We ran MS-PBEl on the hcp Ba (0001) surface (14.2 Å thick) and found that its surface energy is 0.29 J m-2.
We ran HISS on a (11-20)-oriented film of Cu₂AgRu (roughly 8 angstroms thick) (remark: doubtful) and found that its largest on-site spin moment is 1.653 μB.
When the CeSr₂O₄ (1 0 0) surface (Pbam) (6.1 Å thick) is calculated with DFT-HSE06, the theoretical min. direct gap is 3.049 eV.
When Hf3TiBi2P2 (P3m1) is calculated with DFT-HSE06, the D(E) averaged from about 0.4 eV below to about 0.4 eV above EF is 0.261 states/eV per atom, the GH is 70.95 GPa, the Young's modulus (Voigt–Reuss–Hill average) is 177.9 GPa, the elastic tensor component C11 is 185.6 GPa, the elastic tensor component C12 is 75.72 GPa and the elastic tensor component C13 is 90.18 GPa.
When a nickel dopant on a silicon site (Ni_Si) (4-fold site) in Au₄MgSr₂Si₃ (P-4m2) (1 in every 12 substituted) is calculated with DFT-PBEsol (remark: doubtful), the substitution energy is 1.33 eV.
We ran TASK on a (0001) film of La2Pd6P (about 11 Å thick (on the ordered crystal's own axes)) and found that its theoretical electronic band gap is 0.00 eV.
We ran DFT-r2SCAN on the FeMn₄Ta₅ (1 1 0) surface (P4/mmm) (8.6 Å thick) and found that its net magnetic moment μ is 0.52 Bohr magnetons per atom.
We ran DFT-r2SCAN on Y substituting for Ti in TiRh3 (Pm-3m) (12.5% Y) and found that its D(E) averaged from about 0.4 eV below to about 0.4 eV above EF is 0.854 states/eV per atom.
When the (010) surface of TiPtSi2 (Pmn21) (5.6 Å film) is calculated with DFT-r2SCAN, the surface energy is 1.47 J m-2.
We ran MS-B86bl on neutral interstitial bromine (Brᵢ) in TcNiBr₆ (P-31m) (supercell size: 24 atoms) (remark: doubtful: the run may have ended in a false, metastable or unconverged electronic or spin state) and found that its largest on-site spin moment is 1.429 μB.
We ran DFT-HSE06 on the K₂RbCs₃Sb₂ (11-20) surface (P3m1) (15.4 Å thick) and found that its conduction band minimum below the vacuum level is 2.01 eV.
We ran DFT (LDA) on a (001)-oriented film of CaO₂ (roughly 14 Å in thickness, outermost Ca sites occupied by Sr) and found that its VBM depth below vacuum is 3.16 eV.